Simulation summary

tetragonal NiPd2Co (space group P4/mmm, No. 123), ε_biax = +3% in the (110) plane, all other strains zero by DFT-LDA -> net spin moment 0.8 μB/atom